Simulation summary

| formula | space group | functional | E_f [eV atom⁻¹] | experiment |
|---|---|---|---|---|
| CaPt2SnSi | No. 129 | r²SCAN | -0.93 | - |
| YNiIn5 | No. 123 | r²SCAN | -0.39 | - |
| PtAuZn4 | No. 12 | r²SCAN | -0.29 | - |
| SrEuMnSe3 | Cmcm | r2SCAN+rVV10 | -1.82 | - |
| Ni4RhCu7 | No. 2 | r²SCAN | 0.06 | - |
| GdCuTeS | No. 14 | r²SCAN | -1.35 | - |
| GdNi4P2 | P42/mnm | r²SCAN | -0.83 | - |
| EuLu2O4 | No. 62 | r²SCAN | -3.62 | - |
| La2Ce3YN6 | C2/m | r²SCAN | -1.67 | - |
| TaMoCo6 | No. 25 | r²SCAN | 0.03 | - |
| La8Bi3As3 | C2 | r2SCAN+rVV10 | -1.32 | - |
| K3SnAs3 | Cm | r2SCAN+rVV10 | -0.51 | - |
| Ca2ScNi3As4 | No. 115 | r²SCAN | -0.86 | - |
| TaV4Al3 | Pmmm | r²SCAN | -0.22 | - |
| InSn2GeTe4 | No. 10 | r2SCAN+rVV10 | -0.23 | - |
| Y4AsP2Se | No. 10 | r²SCAN | -1.97 | - |
| RbTlI2 | No. 123 | r2SCAN+rVV10 | -1.21 | - |
| Bi12O16(PO4) | I23 | r²SCAN | -1.42 | - |
| K2NaErBr6 | No. 14 | r2SCAN+rVV10 | -2.04 | - |
| HfZr2 | No. 62 | r²SCAN | 0.01 | - |
| Ba2AmB6O12 | No. 148 | r²SCAN | -2.85 | - |
| Ag7Au3Sn | No. 156 | r²SCAN | 0.03 | - |
| AcPuPO2 | Cmcm | r²SCAN | -2.83 | - |
| KLiPuSe3 | No. 63 | r2SCAN+rVV10 | -1.57 | - |
| LiPrSn | No. 186 | r²SCAN | -0.77 | - |
| Ba2MgBr6 | No. 14 | r2SCAN+rVV10 | -2.27 | - |
| Cs2Ho2PuS6 | No. 12 | r2SCAN+rVV10 | -2.08 | - |
| Sr2Pd3Zn5 | Ibam | r²SCAN | -0.49 | - |
| Mg3Ag4Al | No. 166 | r²SCAN | -0.18 | - |
| K2U3WO12 | No. 2 | r2SCAN+U | -2.92 | - |
| TaMnB2 | Pnma | r²SCAN | -0.57 | - |
| yttrium oxide | No. 167 | r²SCAN | -3.82 | Y2O3 (C-type, Ia-3): formation enthalpy -1878.2 kJ/mol (298 K) |